Simulation summary

Rb₂PdOSe (space group Imm2), +3.6% shear strain between [010] and [001] / PBEsol / elastic strain energy: 0.580 meV/atom / σ_shear: 0.222 GPa
K2LiYI6 (space group Fm-3m) / DSH / computed min. direct gap: 5.341 eV